Compound	Case	Method	Shortest O_ads–Ni_surf bond distance [Å]
acetic acid/Ni(111) adsorption system with a clean substrate surface	molecularly adsorbed at 1.20 per nm²	vdW-DF2	2.10